Simulation summary

We ran r2SCAN+rVV10 with HSE06 band edges on I4/mcm W5Si3(110) on P3121 Te(10-10) (remark: this method failed a lab check: a barrier's change between two metals on one substrate) and found that its Schottky barrier to the conduction band is 0.37 eV and its Schottky barrier to the valence band is 0.04 eV.

We ran r2SCAN+rVV10 with HSE06 band edges on the rhombohedral MoS2(0001)/AlNbO4(001) heterointerface and found that its hole barrier from MoS2 into AlNbO4 is 2.57 eV and its electron barrier from AlNbO4 into MoS2 is -1.14 eV.

When Ta5Si3 on Si(001), with segregated Se is calculated with r2SCAN with HSE06 band edges (remark: this method failed its lab check), the Schottky barrier to the conduction band is 0.37 eV and the Schottky barrier to the valence band is 0.75 eV.

We ran r2SCAN+rVV10 on Cu2CdGeTe4(001) on InP(110) and found that its interface separation energy is 0.56 J/m^2, its minimum distance across the interface d_min is 2.20 Å and its interface dipole is -0.02 eV.

We ran r2SCAN+rVV10 on Co2AlSi2(01-11) on LiAlSi(100) (remark: this method failed a lab check: work of separation) and found that its interface separation energy is 2.46 J/m^2.

When a NbPd3(101)/CdSnAs2(110) stack is calculated with r2SCAN+rVV10 with HSE06 band edges (remark: this method failed a lab check: a barrier's change between two metals on one substrate), the Schottky barrier to the conduction band is -0.03 eV and the Schottky barrier to the valence band is 0.22 eV.

When Zn0.0625Cd0.9375Te/Cd0.8125Mg0.1875Te on Cd0.8125Mg0.1875Te(001) is calculated with HSE06 with spin–orbit coupling, the electron barrier from Zn0.0625Cd0.9375Te into Cd0.8125Mg0.1875Te is 0.150 eV, the hole barrier from Zn0.0625Cd0.9375Te into Cd0.8125Mg0.1875Te is 0.137 eV, the computed bandgap of Zn0.0625Cd0.9375Te is 1.278 eV and the computed bandgap of Cd0.8125Mg0.1875Te is 1.565 eV.

When NiSi(011) on ZnSb(001) is calculated with r2SCAN+rVV10, the minimum distance across the interface d_min is 2.41 Å and the interface dipole is 0.39 eV.

When the Al2O3/crystalline Zr3WC4 interface, with 7 interfacial O atoms per nm² is calculated with r2SCAN with HSE06 band edges (remark: a learned potential made the glass; doubtful), the Schottky barrier to the valence band is 3.938 eV.

When P63/mcm Sc5Ge3(10-11) on P21/m In6S7(001) is calculated with r2SCAN+rVV10 (remark: this method failed a lab check: work of separation), the interface separation energy is 2.59 J/m^2.

We ran r2SCAN+rVV10 with HSE06 band edges on I41/amd Mo2N(001) on Fm-3m CaSe(100) (remark: this method failed a lab check: a barrier's change between two metals on one substrate) and found that its Schottky barrier to the conduction band is 0.46 eV and its Schottky barrier to the valence band is 2.39 eV.

We ran r2SCAN+rVV10 on Mg(0001) on C(0001) (graphite structure) and found that its interlayer distance at the interface is 3.93 Å.

We ran r2SCAN on the ZrO2/Zr3Ir interface (remark: a learned potential made the glass) and found that its Φm of the separated electrode is 3.440 eV and its work of adhesion Wad for rigid separation is 3.787 J/m^2.

We ran r2SCAN+rVV10 on LaYO3(100) on VN(100) (remark: this method missed its lab check) and found that its out-of-plane static permittivity of the film's bulk crystal is 27.6 and its bulk ε∞ of the film material along the surface normal is 4.32.

When TeO2(101) on Ti(10-10), which rearranged is calculated with r2SCAN+rVV10 (remark: an idealized interface; this method failed its lab check), the inverse interfacial capacitance density including ionic relaxation is -2.1 m²/F and the extra SiO₂-equivalent thickness with electronic and lattice screening is -0.7 Å.

We ran r2SCAN+rVV10 on TiN(001) deposited on W2C(111) and found that its work of interfacial separation per unit area is 2.85 J/m^2, its Wad (capped at 2γ_metal) is 2.85 J/m^2, its angle of contact is 53 degrees and its interlayer distance at the interface is 1.75 Å.